Simulation summary

When MnHf₄N₅ in I4/m is calculated with DFT (r2SCAN), the density is 12.17 g/cm³, the energy above competing phases is 21 meV/atom, the cohesive energy is 6.94 eV/atom and the states at Fermi level is 0.19 per eV per atom.
When CeSc₂In₉(BO₃)₁₂ in P3 is calculated with DFT (r2SCAN), the theoretical band gap is 0.44 eV.
We ran DFT (r2SCAN) on the LuSc₂WRu₄(331) surface in Fd3̄m and found that its surface energy is 2.39 J/m2.
When Ba₃LaRu₂Ta₂O₁₂ in Pn3̄m is calculated with DFT (r2SCAN), the lead of the lowest order, collinear or not, over parallel spins is 0.0 meV per magnetic atom.
When NiB₁₄₄O₂₃ in P3m1 is calculated with DFT (r2SCAN), the formation energy is -0.71 eV/atom.
We ran DFT (r2SCAN) on CoNiBeSi in P4/nmm and found that its shear modulus is 111 GPa and its Young's modulus is 285 GPa.
We ran DFT (r2SCAN) on NiV₃O₆ in R3̄ and found that its density is 5.23 g/cm³, its energy above competing phases is 27 meV/atom, its cohesive energy is 5.93 eV/atom and its states at Fermi level is 0.49 per eV per atom.
We ran DFT (r2SCAN) on the HfAuIn(111) surface in F4̄3m (remark: may be polar) and found that its surface energy is 1.51 J/m2.